First-principles data

ordered Hf0.25Zr0.75O2 (P-4m2, tetragonal) (biaxial ε∥ = -4.5%, (001) plane) was studied in DFT (PBE) (remark: doubtful), where its conduction-band effective mass equals 1.87 m0.
AlBi2FeO6 (R3, rhombohedral) (biaxial ε∥ = +0.75%, (0001) plane) was studied in DFT (PBE) (remark: doubtful), where its conduction-band effective mass equals 7.27 m0.
Ca3ZnF8 (Cmmm) (-2.4% biaxial strain in the (100) plane) was studied in DFT (PBEsol), where its conduction-band effective mass equals 0.59 m0.
W4S7Se (P3m1) (at 1 GPa) was studied in PBE+D3(BJ), where its conduction-band effective mass equals 0.52 m0.
Br2ClIIn2K2 (P4mm, tetragonal) was studied in DFT (PBEsol) (remark: doubtful), where its conduction-band effective mass equals 0.34 m0.
Within r2SCAN meta-GGA, a nanosheet of GaTe (uniaxial strain of +1.5% in the sheet plane, transverse to the shortest primitive vector) is found to have a conduction-band effective mass of 0.27 m0.
GaInN3Y (Cm, monoclinic) was studied in DFT (PBEsol), where its conduction-band effective mass equals 0.33 m0.
Se (P3121, trigonal) was studied in PBE+D3(BJ), where its conduction-band effective mass equals 0.09 m0.